First-principles data

- vacancy on the Ru sublattice at the Al-terminated (100) surface of CsCl-type RuAl, non-reconstructed surface, lowest-γ termination: PBEsol (remark: the same calculation in r2SCAN missed its lab check on pure metals' adatoms; uses lower magnetic states in which it wasn't relaxed) migration barrier 2.56 eV, activation energy of diffusion, formation plus migration (stoichiometric crystal at 300 °C) 4.06 eV
- amorphous InGaZnO$_{4}$ (a-InGaZnO$_{4}$), O atom (of those within 4 Å) whose 1s level changes most at an O vacancy (charge 0): r²SCAN with half a core hole (remark: such values missed their lab check; a learned potential made the glass; some sites may ionize in a larger cell; some sites include a lasting rearrangement of the glass) shift of the centroid of the O K-edge absorption (relative to the same atom without the defect, mean over the 6 sites where it's bonded to 2 In and 1 Ga) 0.04 eV, shift of the centroid of the O K-edge absorption (relative to the same atom without the defect, mean over the 8 sites where it's bonded to 2 In, 1 Ga and 1 Zn) -0.08 eV, shift of the centroid of the O K-edge absorption (relative to the same atom without the defect, mean over the 3 sites where it's bonded to 2 In and 2 Zn) -0.13 eV, shift of the centroid of the O K-edge absorption (relative to the same atom without the defect, mean over the 3 sites where it's bonded to 3 In and 1 Ga) -0.27 eV, shift of the centroid of the O K-edge absorption (relative to the same atom without the defect, mean over the 4 sites where it's bonded to 1 In and 2 Ga) -0.11 eV, shift of the centroid of the O K-edge absorption (relative to the same atom without the defect, mean over the 7 sites where it's bonded to 1 In, 1 Ga and 1 Zn) -0.11 eV